Computed values

Calculations on arsenic substituting for silicon at the Σ3 (112)[11̄0] symmetric tilt grain boundary in fluorite CoSi₂ (substituting for Si 3.2 Å from the boundary plane, one solute atom per 1.04 nm²) with DFT (r2SCAN) (remark: not checked against measurements) yield a solute segregation energy, referenced to a substitutional site in bulk CoSi₂ (negative values favour segregation) of -0.01 eV.